{"formula": "monoclinic hafnium(IV) oxide", "sg": "P2₁/c, monoclinic", "case": "molybdenum incorporated on the hafnium sublattice, charge -3, spin 1/2, about C1 symmetry, nucleus: O with 2 Hf at 1.95 to 1.99 Å and 1 Mo at 2.04 Å, 2.04 Å from the atom with the most spin", "xc": "HSE06", "remark": "this charge is never the stable one", "isotropic ¹⁷O hyperfine coupling a [MHz]": -2.86, "axial ¹⁷O hyperfine coupling b (A∥ = a + 2b) [MHz]": -7.95, "quadrupole coupling eQVzz/h of ¹⁷O [MHz]": -2.33, "field-gradient asymmetry η": 0.74, "net spin on the atom (in its Voronoi cell) [electrons]": 0.048, "net p spin on the atom (in its PAW sphere) [electrons]": 0.028}
{"formula": "α-aluminum(III) oxide", "case": "chlorine incorporated on the oxygen sublattice next to an oxygen vacancy, charge 0, spin 1/2, about C1 symmetry, nucleus: O with 3 Al at 1.78 to 1.86 Å, 2.56 Å from the atom with the most spin", "xc": "PBEsol on HSE06 geometries", "isotropic ¹⁷O hyperfine coupling a [MHz]": -69.9, "axial ¹⁷O hyperfine coupling b (A∥ = a + 2b) [MHz]": -7.31, "quadrupole coupling eQVzz/h of ¹⁷O [MHz]": 3.09, "net spin on the atom (in its Voronoi cell) [electrons]": 0.056}
{"formula": "quartz (silicon(IV) oxide)", "sg": "P3₂21, trigonal", "case": "beryllium incorporated on the silicon sublattice, charge -1, spin 1/2, about C1 symmetry, nucleus: O with 1 Si at 1.62 Å and 1 Be at 1.64 Å, 2.27 Å from the atom with the most spin", "xc": "PBEsol on HSE06 geometries", "isotropic ¹⁷O hyperfine coupling a [MHz]": -35.4, "axial ¹⁷O hyperfine coupling b (A∥ = a + 2b) [MHz]": -65.0, "quadrupole coupling eQVzz/h of ¹⁷O [MHz]": -5.99, "net spin on the atom (in its Voronoi cell) [electrons]": 0.424}
{"formula": "zincite (zinc monoxide)", "case": "copper incorporated on the zinc sublattice next to nitrogen incorporated on the oxygen sublattice, charge +2, spin 1, about Cs symmetry, nucleus: O with 1 N at 1.36 Å and 2 Zn at 2.11 Å, 1.36 Å from the atom with the most spin", "xc": "DD-PBE0 on HSE06 geometries", "isotropic ¹⁷O hyperfine coupling a [MHz]": -12.4, "axial ¹⁷O hyperfine coupling b (A∥ = a + 2b) [MHz]": -13.7, "quadrupole coupling eQVzz/h of ¹⁷O [MHz]": -10.8, "net spin on the atom (in its Voronoi cell) [electrons]": 0.224}